gaseous PCl; ωB97M-V//PBE0-D3(BJ); spin multiplicity 2S+1 of the electronic ground state: 3
gaseous B(OH2)⁻, in loosely held pieces, anion of: aquaboron; ωB97M-V//ωB97X-D3(BJ); lowest-energy spin multiplicity: 1
gaseous RuClBr⁻, anion of: bromochlororuthenium; ωB97M-V//ωB97X-D3(BJ); lowest-energy spin multiplicity: 4
gaseous Mn(OAc), name: (acetato)manganese; ωB97M-V//ωB97X-D3(BJ); lowest-energy spin multiplicity: 7
gaseous [Ag(OMe)]2; ωB97M-V//PBE0-D3(BJ); spin multiplicity 2S+1 of the electronic ground state: 1
gaseous TiCl(OMe)2⁺, cation of: chlorodimethoxotitanium; ωB97M-V//ωB97X-D3(BJ); lowest-energy spin multiplicity: 1
gaseous NS, name: nitrogen monosulfide; ωB97M-V//ωB97X-D3(BJ); lowest-energy spin multiplicity: 2
gaseous ReH4⁻, anion of: rhenium tetrahydride; ωB97M-V//ωB97X-D3(BJ); lowest-energy spin multiplicity: 5
gaseous TaCl3(NH2)⁺, cation of: amidotrichlorotantalum; ωB97M-V//ωB97X-D3(BJ); lowest-energy spin multiplicity: 1
gaseous CF2I⁻, anion of: difluoroiodomethyl radical; ωB97M-V//ωB97X-D3(BJ); lowest-energy spin multiplicity: 1
gaseous ZrF(NMe2)2⁺, cation of: bis(dimethylamido)fluorozirconium; ωB97M-V//ωB97X-D3(BJ); lowest-energy spin multiplicity: 1
gaseous SnEt⁻, anion of: ethyltin; ωB97M-V//ωB97X-D3(BJ); lowest-energy spin multiplicity: 3